Within DFT-HSE06, IrIn2 (P-62m) is found to have a calculated bandgap energy of 0.00 eV.
Within DFT-HSE06, ThNa2P2 (P-3m1) (+4.5% uniaxial strain along [0001]) is found to have a calculated min. direct gap of 2.216 eV.
AuRh (I41/amd) was studied in r2SCAN+D3(BJ), where its net magnetization equals 0.54 μ_B/atom.
Within r2SCAN+rVV10+SOC, Al4TeSeS2 (R3m) is found to have a volume of 24.9 Å^3/atom.
Hf2C (P-31m) was studied in DFT-PBEsol, where its volume equals 15.8 Å^3/atom.
Within DFT (LDA), ZnMg2PbSeTe3 (Amm2) (on the lattice of HgMg2ZnSeTe3) is found to have a density of states within about 0.2 eV of the Fermi energy of 0.214 states/eV per atom.
Within DFT-PBEsol, CdAg2SiTe4 (I-42m) (on the lattice of Ag2CdGeTe4) is found to have a calculated bandgap energy of 0.17 eV.
CuAu4Si (P4/mmm) was studied in HISS, where its density of states within about 0.2 eV of the Fermi energy equals 0.263 states/eV per atom.
MnPd3 (R-3m) was studied in DFT-HSE06, where its calculated bandgap energy equals 0.00 eV.
Within DFT-HSE06, Al3NP2 (P3m1) (-3% biaxial strain in the (0001) plane, other dimensions held) is found to have an average nearest-neighbor distance ⟨d_NN⟩ of 2.093 Å, a min. Al–1NN distance of 1.876 Å and a longest Al–X distance (X = first-shell neighbor) of 2.313 Å.
Ag2LaSrSb2 (P-3m1) was studied in PET-MAD-S 1.6 (machine-learned potential), where its wavenumber of the lowest-lying optical phonon at the Brillouin zone centre (negative if imaginary) equals 40.70 cm⁻¹.
In2Pd4Mg3 (P-3m1) (on the lattice of Mg3Pd4Al2) was studied in r2SCAN+SOC, where its density of states within about 0.2 eV of the Fermi energy equals 0.317 states/eV per atom.